Relaxed structures from a DFT study of Nb on Si's site at the Si core of the 30° Shockley partial in SiC (F-43m)

They can include metastable forms and reference structures, such as a clean host or a free molecule. Learned potentials proposed many of the starting structures, and made any amorphous part.

The defect in the dipole's cell (C288NbSi287, net moment 1 μB), relaxed in r2SCAN:
576
Lattice="16.4965 -15.1155 0.7512 15.6266 15.1155 -0.6638 0 0 12.3218" pbc="T T T"
C 9.598 7.228 -0.275
Si 20.345 5.342 -0.167
C 20.331 7.223 -0.173
Si 11.391 7.853 -0.192
Nb 16.786 7.878 -0.18
Si 22.102 7.859 -0.227
C 11.42 9.748 -0.169
C 16.854 2.193 -0.056
Si 13.263 2.813 -0.094
Si 18.621 2.82 -0.08
C 13.203 4.691 -0.148
C 18.576 4.705 -0.124
Si 14.98 5.316 -0.118
C 14.835 7.178 -0.141
C 16.762 9.917 -0.074
Si 13.214 10.372 -0.105
Si 18.57 10.399 -0.115
C 18.581 12.275 -0.067
Si 11.665 0.296 0.04
C 13.267 12.265 -0.035
Si 15.062 12.911 -0.012
C 9.972 -0.366 0.115
Si 9.988 -2.253 0.23
Si 20.633 -2.191 0.178
C 22.518 -5.334 0.317
C 24.321 -2.761 0.333
Si 8.256 -4.815 0.367
Si 24.313 -4.682 0.387
C 8.274 -2.995 0.362
C 6.466 -5.392 0.455
Si 4.715 -2.22 0.551
Si 26.149 -2.174 0.653
C 4.738 -0.328 0.661
Si 3.049 0.324 0.746
C 31.682 -0.312 0.846
Si 29.927 0.323 0.898
C 3.236 2.214 0.915
C 26.304 -0.285 0.955
Si 5.057 2.823 0.975
Si 26.524 2.895 1.137
C 5.096 4.715 1.058
C 26.547 4.766 1.169
Si 6.901 5.319 1.189
Si 8.702 7.872 1.24
C 7.368 -0.502 1.261
C 8.782 2.144 1.317
C 24.753 2.347 1.257
C 10.518 4.7 1.327
Si 22.999 5.387 1.287
C 22.991 7.255 1.297
Si 10.562 2.808 1.383
Si 21.274 2.842 1.401
C 15.903 4.709 1.426
C 21.24 4.726 1.365
Si 12.306 5.332 1.379
Si 17.685 5.316 1.434
C 12.275 7.225 1.372
Si 14.06 7.846 1.418
Si 19.472 7.849 1.4
C 14.099 9.744 1.438
C 19.436 9.734 1.403
C 23.089 -0.311 1.49
Si 19.602 0.315 1.55
C 14.179 2.193 1.471
C 19.519 2.198 1.464
Si 15.951 2.821 1.473
C 17.734 7.179 1.518
Si 15.872 10.417 1.483
C 15.922 12.296 1.531
Si 17.719 12.908 1.504
C 12.524 -0.326 1.619
C 17.846 -0.32 1.583
Si 9.001 0.269 1.571
Si 14.279 0.308 1.582
Si 24.728 0.528 1.592
C 14.401 -12.898 1.694
Si 16.184 -12.268 1.673
C 16.231 -10.379 1.732
Si 18.017 -9.753 1.743
Si 16.22 -4.719 1.738
C 16.173 -2.834 1.688
Si 12.61 -2.21 1.706
Si 17.943 -2.205 1.683
Si 12.691 -9.735 1.78
C 12.693 -7.855 1.798
C 18.031 -7.863 1.765
Si 14.466 -7.23 1.766
Si 19.818 -7.238 1.8
C 14.447 -5.346 1.753
C 19.81 -5.347 1.78
Si 10.89 -4.734 1.817
Si 21.597 -4.713 1.828
C 10.856 -2.853 1.781
C 21.557 -2.825 1.763
Si 7.362 -2.302 1.843
Si 23.334 -2.16 1.785
C 23.411 -7.886 1.918
Si 9.142 -7.247 1.897
C 9.127 -5.379 1.91
C 25.217 -5.331 1.963
Si 5.584 -4.761 2.012
C 5.592 -2.889 2.04
Si 27.022 -4.727 2.112
Si 5.799 0.278 2.117
C 27.065 -2.833 2.188
Si 28.882 -2.213 2.265
C 2.189 -0.317 2.281
Si 0.44 0.322 2.331
C 29.031 -0.319 2.417
Si 27.297 0.325 2.505
C 5.987 2.156 2.506
C 27.379 2.226 2.646
Si 25.664 5.386 2.732
Si 7.815 2.745 2.78
Si 23.893 2.947 2.825
C 7.809 4.664 2.766
C 23.88 4.799 2.815
Si 9.602 5.32 2.84
C 9.596 7.227 2.81
C 22.166 2.222 2.94
C 13.218 4.708 2.936
Si 20.353 5.344 2.916
C 14.986 7.223 2.947
C 20.356 7.228 2.924
Si 11.387 7.855 2.896
Si 22.115 7.867 2.86
C 11.414 9.752 2.916
Si 22.225 0.329 3.04
C 11.482 2.184 2.966
C 16.858 2.195 3.024
Si 13.265 2.819 2.989
Si 18.626 2.818 3.003
C 18.588 4.695 2.965
Si 15.002 5.335 2.958
Si 16.769 7.847 2.976
C 16.775 9.744 2.984
Si 13.208 10.375 2.98
Si 18.558 10.369 2.962
C 18.599 12.261 3.011
C 15.192 -0.321 3.127
C 20.488 -0.314 3.117
Si 11.585 0.303 3.133
Si 16.946 0.309 3.109
C 13.255 12.268 3.052
Si 15.049 12.917 3.079
C 17.058 -12.899 3.203
Si 18.855 -12.272 3.214
C 13.512 -2.84 3.245
C 18.854 -2.834 3.248
Si 15.272 -2.206 3.216
C 9.791 -0.342 3.216
Si 13.528 -12.262 3.253
C 13.568 -10.373 3.304
C 18.904 -10.382 3.284
Si 20.7 -9.762 3.339
Si 15.347 -9.747 3.281
C 15.355 -7.859 3.302
Si 17.136 -7.234 3.301
C 11.788 -5.357 3.342
C 17.12 -5.346 3.287
Si 13.554 -4.722 3.294
Si 18.902 -4.72 3.303
Si 9.946 -2.218 3.315
Si 20.63 -2.197 3.263
C 10.037 -7.865 3.411
C 20.719 -7.865 3.354
Si 11.806 -7.234 3.35
Si 22.513 -7.239 3.43
C 22.52 -5.331 3.397
C 24.331 -2.751 3.409
C 6.462 -5.373 3.537
Si 8.223 -4.734 3.455
Si 24.316 -4.678 3.466
C 8.182 -2.817 3.454
Si 4.768 -2.241 3.626
Si 26.178 -2.185 3.731
C 4.946 -0.347 3.716
Si 3.146 0.308 3.81
C 31.652 -0.309 3.938
C 26.42 -0.317 4.047
Si 29.903 0.325 3.991
Si 24.775 0.526 3.956
C 3.259 2.201 3.989
Si 5.072 2.812 4.048
C 5.102 4.709 4.131
Si 26.539 2.902 4.222
C 24.783 2.341 4.342
C 26.553 4.771 4.251
Si 6.903 5.319 4.266
Si 8.7 7.873 4.321
C 8.749 2.127 4.416
C 10.515 4.693 4.41
C 21.243 4.725 4.447
Si 23 5.39 4.375
C 12.297 7.223 4.443
C 22.998 7.256 4.38
C 14.184 2.195 4.549
C 19.518 2.195 4.546
Si 10.551 2.796 4.471
Si 21.272 2.842 4.484
C 15.907 4.71 4.505
Si 12.308 5.33 4.46
Si 17.683 5.335 4.495
C 17.664 7.222 4.501
Si 19.44 7.847 4.463
Si 14.087 7.85 4.485
C 14.103 9.742 4.513
C 19.43 9.727 4.486
Si 15.889 10.373 4.534
C 23.198 -0.275 4.595
Si 14.284 0.309 4.644
Si 19.592 0.313 4.64
Si 15.955 2.824 4.551
C 15.932 12.264 4.589
Si 17.721 12.898 4.572
C 12.533 -0.327 4.667
C 17.838 -0.321 4.667
C 14.392 -12.896 4.776
Si 16.179 -12.267 4.755
C 16.228 -10.378 4.813
Si 18.015 -9.75 4.824
C 18.03 -7.86 4.845
Si 14.467 -7.229 4.848
C 14.447 -5.346 4.836
Si 16.22 -4.719 4.82
C 10.857 -2.857 4.837
C 16.172 -2.834 4.771
C 21.574 -2.813 4.842
Si 12.611 -2.212 4.774
Si 17.94 -2.205 4.766
Si 8.928 0.262 4.823
Si 12.695 -9.732 4.862
C 12.695 -7.853 4.88
Si 19.819 -7.235 4.881
C 19.814 -5.342 4.861
Si 10.892 -4.736 4.884
Si 21.603 -4.707 4.908
Si 23.363 -2.143 4.872
C 23.41 -7.886 4.997
Si 9.146 -7.249 4.961
C 9.13 -5.382 4.957
C 25.214 -5.33 5.045
Si 5.576 -4.769 5.103
Si 7.337 -2.296 5.104
Si 27.018 -4.726 5.199
C 5.577 -2.901 5.152
C 27.057 -2.833 5.283
C 2.2 -0.321 5.324
Si 28.873 -2.207 5.354
Si 0.449 0.322 5.388
Si 5.72 0.292 5.369
C 29.004 -0.312 5.521
Si 27.249 0.338 5.606
C 5.955 2.178 5.604
C 7.339 -0.489 5.683
C 27.378 2.231 5.733
C 7.805 4.673 5.847
Si 25.661 5.388 5.812
Si 7.796 2.76 5.871
Si 23.899 2.904 5.894
C 23.887 4.776 5.89
Si 9.602 5.323 5.92
C 9.603 7.23 5.886
Si 22.101 7.858 5.933
C 11.499 2.186 6.044
C 22.165 2.221 6.015
C 13.223 4.711 6.017
C 18.58 4.707 6.033
Si 15.004 5.337 6.037
Si 20.348 5.342 5.992
C 14.985 7.224 6.027
C 20.331 7.221 5.988
Si 16.768 7.85 6.028
Si 11.399 7.854 5.97
C 11.42 9.749 5.993
Si 18.548 10.361 6.041
Si 22.26 0.339 6.103
C 16.856 2.195 6.105
Si 13.272 2.825 6.068
Si 18.622 2.823 6.078
C 16.77 9.737 6.063
Si 13.215 10.372 6.055
C 18.568 12.247 6.093
C 13.266 12.264 6.126
Si 15.065 12.901 6.147
C 15.175 -0.32 6.21
C 20.507 -0.312 6.18
Si 11.667 0.301 6.201
Si 16.937 0.309 6.191
C 17.062 -12.9 6.277
Si 13.527 -12.263 6.338
Si 18.859 -12.273 6.289
C 13.502 -2.835 6.327
C 18.858 -2.833 6.327
Si 15.266 -2.205 6.297
Si 20.634 -2.193 6.338
C 9.974 -0.362 6.276
C 13.568 -10.374 6.386
C 18.905 -10.383 6.359
Si 20.701 -9.766 6.415
Si 15.346 -9.747 6.363
C 15.356 -7.86 6.383
C 20.718 -7.869 6.433
Si 11.804 -7.23 6.432
Si 17.136 -7.233 6.382
C 11.78 -5.35 6.423
C 17.122 -5.346 6.368
Si 13.549 -4.719 6.375
Si 18.903 -4.719 6.383
Si 9.989 -2.252 6.391
C 10.033 -7.853 6.492
Si 22.511 -7.242 6.509
C 22.517 -5.334 6.478
Si 8.256 -4.815 6.528
Si 24.311 -4.681 6.547
C 8.274 -2.995 6.522
C 24.32 -2.761 6.494
C 6.465 -5.393 6.616
Si 4.706 -2.234 6.711
Si 26.146 -2.173 6.814
C 4.734 -0.337 6.821
Si 3.047 0.32 6.907
C 31.682 -0.318 7.008
C 26.303 -0.285 7.116
Si 29.927 0.32 7.059
C 3.235 2.211 7.076
Si 5.056 2.821 7.135
C 5.095 4.714 7.218
Si 26.524 2.895 7.299
C 26.548 4.766 7.331
Si 6.9 5.319 7.348
C 7.368 -0.502 7.422
C 24.753 2.347 7.418
Si 23.002 5.385 7.445
Si 8.699 7.873 7.397
C 8.784 2.145 7.478
Si 10.564 2.81 7.544
C 10.522 4.702 7.487
C 21.244 4.722 7.521
Si 12.311 5.335 7.54
C 12.298 7.226 7.522
C 17.664 7.216 7.545
C 22.997 7.254 7.452
Si 19.441 7.846 7.533
C 14.181 2.195 7.632
C 19.523 2.19 7.618
Si 15.953 2.822 7.633
Si 21.276 2.838 7.559
C 15.905 4.709 7.586
Si 17.683 5.329 7.569
Si 14.086 7.851 7.562
C 14.102 9.742 7.594
C 19.431 9.728 7.563
Si 15.888 10.371 7.611
C 17.846 -0.322 7.743
C 23.089 -0.311 7.652
Si 9 0.269 7.732
Si 14.28 0.309 7.743
Si 19.604 0.31 7.707
C 15.931 12.261 7.674
Si 17.719 12.896 7.661
Si 16.184 -12.268 7.834
C 16.173 -2.835 7.848
Si 17.943 -2.206 7.844
C 12.525 -0.325 7.78
Si 24.728 0.528 7.753
C 14.401 -12.9 7.855
C 16.23 -10.379 7.893
Si 18.016 -9.753 7.904
Si 12.692 -9.735 7.941
C 18.03 -7.863 7.926
Si 14.467 -7.23 7.927
C 14.447 -5.346 7.914
C 19.81 -5.347 7.941
Si 16.22 -4.719 7.899
C 10.856 -2.852 7.942
C 21.557 -2.825 7.924
Si 12.61 -2.209 7.867
Si 23.334 -2.16 7.946
C 12.694 -7.855 7.959
Si 19.817 -7.238 7.961
Si 10.89 -4.734 7.977
Si 21.597 -4.714 7.989
Si 7.359 -2.303 8.003
C 23.409 -7.886 8.076
Si 9.145 -7.248 8.056
C 9.128 -5.379 8.071
C 25.215 -5.33 8.123
Si 5.578 -4.765 8.171
C 5.589 -2.893 8.2
Si 27.021 -4.725 8.271
C 27.063 -2.832 8.348
Si 5.797 0.274 8.276
Si 28.879 -2.213 8.424
C 2.188 -0.324 8.441
Si 0.441 0.321 8.489
C 29.029 -0.319 8.577
Si 27.296 0.325 8.665
C 5.986 2.154 8.665
C 27.379 2.226 8.808
Si 7.814 2.744 8.94
C 7.808 4.663 8.925
Si 25.664 5.386 8.893
Si 23.892 2.947 8.986
C 23.88 4.799 8.976
Si 9.6 5.32 8.998
C 9.593 7.228 8.961
C 20.354 7.223 9.05
Si 11.383 7.855 9.041
Si 22.114 7.865 9.005
C 11.481 2.183 9.127
C 22.166 2.222 9.101
Si 18.627 2.808 9.149
C 13.217 4.706 9.098
C 18.591 4.679 9.093
Si 15 5.332 9.119
Si 20.353 5.338 9.066
C 14.983 7.222 9.106
Si 16.769 7.843 9.073
C 16.777 9.736 9.146
C 11.414 9.752 9.071
Si 13.208 10.375 9.133
Si 18.559 10.366 9.121
Si 22.225 0.329 9.202
C 16.858 2.191 9.183
Si 13.264 2.818 9.151
C 13.256 12.268 9.207
C 18.599 12.259 9.172
Si 15.05 12.913 9.221
C 15.191 -0.323 9.288
C 20.488 -0.315 9.278
Si 11.584 0.302 9.294
Si 16.945 0.306 9.269
C 17.059 -12.9 9.363
Si 13.529 -12.263 9.414
Si 18.855 -12.272 9.374
C 18.904 -10.382 9.444
Si 15.347 -9.747 9.442
C 17.12 -5.347 9.448
C 13.511 -2.841 9.406
C 18.854 -2.834 9.409
Si 15.272 -2.207 9.376
Si 20.63 -2.198 9.425
C 9.79 -0.343 9.377
C 13.568 -10.374 9.465
Si 20.7 -9.762 9.499
C 15.355 -7.859 9.463
C 20.718 -7.865 9.515
Si 11.806 -7.234 9.511
Si 17.136 -7.234 9.463
C 11.788 -5.357 9.503
Si 13.554 -4.723 9.455
Si 18.901 -4.72 9.464
Si 9.945 -2.219 9.475
C 10.037 -7.866 9.571
Si 22.513 -7.239 9.59
C 22.52 -5.331 9.558
Si 8.221 -4.735 9.614
Si 24.316 -4.678 9.626
C 8.18 -2.817 9.614
C 24.33 -2.751 9.571
C 6.459 -5.375 9.696
Si 4.768 -2.242 9.787
Si 26.178 -2.185 9.892
C 4.946 -0.348 9.877
Si 3.146 0.307 9.968
C 31.652 -0.311 10.089
Si 29.904 0.324 10.149
Si 24.774 0.527 10.118
C 3.26 2.201 10.149
C 26.42 -0.317 10.208
Si 5.072 2.812 10.208
C 5.101 4.71 10.291
Si 26.538 2.902 10.384
C 26.552 4.771 10.412
Si 6.903 5.318 10.425
C 24.782 2.341 10.504
Si 22.996 5.39 10.534
C 17.75 7.138 10.502
C 22.99 7.256 10.536
Si 8.701 7.872 10.478
C 8.747 2.125 10.576
Si 10.547 2.794 10.631
Si 21.27 2.843 10.644
C 10.508 4.69 10.569
C 21.237 4.726 10.605
Si 12.298 5.326 10.617
Si 17.697 5.284 10.629
C 12.265 7.22 10.586
Si 14.045 7.847 10.627
Si 19.476 7.84 10.596
C 19.427 9.725 10.648
C 14.181 2.19 10.71
C 19.515 2.198 10.704
Si 15.951 2.817 10.711
C 15.903 4.705 10.667
C 14.099 9.744 10.67
Si 15.875 10.405 10.675
C 15.927 12.287 10.738
Si 17.723 12.907 10.73
C 12.531 -0.33 10.827
C 17.838 -0.321 10.828
C 23.198 -0.274 10.757
Si 14.283 0.305 10.804
Si 19.591 0.314 10.8
C 14.393 -12.897 10.936
Si 16.179 -12.267 10.914
C 16.171 -2.835 10.932
Si 12.61 -2.214 10.934
Si 17.94 -2.205 10.927
C 16.228 -10.378 10.973
Si 12.695 -9.732 11.023
Si 18.015 -9.749 10.984
C 12.694 -7.853 11.042
C 18.031 -7.86 11.006
Si 14.467 -7.229 11.009
Si 19.819 -7.235 11.042
C 14.447 -5.346 10.997
C 19.814 -5.342 11.022
Si 10.891 -4.738 11.044
Si 16.22 -4.719 10.981
C 10.856 -2.858 10.997
C 21.574 -2.811 11.004
Si 23.363 -2.142 11.033
Si 8.927 0.261 10.984
Si 9.142 -7.25 11.119
C 9.128 -5.383 11.116
Si 21.603 -4.706 11.07
C 23.411 -7.887 11.156
C 25.216 -5.331 11.205
Si 5.578 -4.768 11.264
C 5.578 -2.9 11.313
Si 7.338 -2.296 11.264
Si 27.02 -4.727 11.357
C 27.059 -2.834 11.443
Si 28.875 -2.207 11.513
C 2.201 -0.316 11.484
Si 0.448 0.322 11.545
Si 5.721 0.295 11.529
C 29.006 -0.313 11.681
C 7.339 -0.489 11.844
Si 27.25 0.337 11.766
C 5.955 2.181 11.764
C 27.378 2.231 11.894
Si 7.795 2.76 12.031
C 7.803 4.672 12.008
Si 25.659 5.388 11.973
Si 23.897 2.906 12.055
C 23.883 4.778 12.051
Si 9.598 5.321 12.081
C 11.492 2.178 12.205
C 22.162 2.224 12.177
C 20.505 -0.308 12.342
Si 22.259 0.341 12.264
C 17.062 -12.9 12.437
Si 18.859 -12.273 12.449
C 15.174 -0.321 12.371
Si 16.936 0.307 12.352
Si 13.527 -12.263 12.499
C 13.568 -10.374 12.547
C 18.905 -10.382 12.519
Si 15.347 -9.747 12.524
C 15.356 -7.86 12.544
Si 17.136 -7.233 12.543
C 17.122 -5.346 12.529
Si 13.548 -4.72 12.536
Si 18.903 -4.719 12.544
C 13.501 -2.836 12.488
C 18.858 -2.832 12.488
Si 15.265 -2.206 12.458
Si 20.702 -9.766 12.576
C 20.719 -7.868 12.594
Si 11.801 -7.23 12.592
C 11.778 -5.35 12.584
C 10.027 -7.853 12.652
Si 22.513 -7.242 12.67
